Simulation summary

Ni2AsSe [P-6m2]
functional: r²SCAN
ΔE_f: -0.27 eV atom⁻¹

Zn2GeTe4 [I-42m]
functional: r²SCAN+rVV10
density: 5.60 g cm⁻³
E_compound − E_competing phases: 17 meV per atom
cohesive energy per atom: 2.80 eV atom⁻¹

KIr2SbAs [P4/nmm]
functional: r²SCAN
rigidity modulus: 30 GPa
elastic modulus (E): 76 GPa

SrCd2 [Imma]
functional: r²SCAN
density: 5.96 g cm⁻³
cohesive energy per atom: 1.69 eV atom⁻¹
density of states at the Fermi energy: 0.60 per eV per atom